formula & case & theory & remark & result \\
\hline
oxidation of the Ge–Ge bond in the germanium cluster model GeH₂(GeH₃)–GeH₃ by HO₂⁻ in aqueous solution & +6 explicit H2O, 1 M etchant, 1-step oxidation & ωB97M-V/C-PCM//B3LYP-D4 & this method missed its lab check; probably too high, as this functional overestimates saddles with a long O-O bond & TS free energy vs. isolated reactants (2 new Ge-O bonds, Ge-Ge and O-O cleaved) at 25 °C 122.0 kJ/mol \\
acid hydrolysis of the Sn–O bond in the SnO₂ cluster model Sn(OH)₃-OSn(OH)₃ by aqueous H₃O⁺ & with 2 extra water molecules treated explicitly, 1 mol L⁻¹ etchant, via hydrolysis & LC-ωPBE-D3(BJ)/SMD//B3LYP-D4 & this method missed its lab check; in ωB97M-V/SMD it lies below a neighboring minimum, so is no barrier from that side; includes the metal's uptake of water; the metal may hold too few waters; forms with a further bridge, which can be much lower, were left out & activation free energy ΔG‡ for breaking the Sn-O bond at 25 °C (referenced to infinitely separated reactants) -33.7 kJ/mol \\